Calculated properties

compound, symmetry, theory, result
AgAu2Ca3Pt3Sr3, #5, r2SCAN meta-GGA, "electronic DOS in a window of about ±0.4 eV centered on the Fermi energy 0.371 states/eV per atom; highest Gamma-point phonon wavenumber of the calculated cell 182.0 cm^-1; E_mix (ref. SrCaPtAu and SrCaPtAg, both Amm2) -0.968 meV atom⁻¹"
AgBaCu, #38, SOGGA, "electronic DOS in a window of about ±0.4 eV centered on the Fermi energy 0.446 states/eV per atom; E_mix (ref. BaAg2 and BaCu2, both P6/mmm) 14.72 meV atom⁻¹"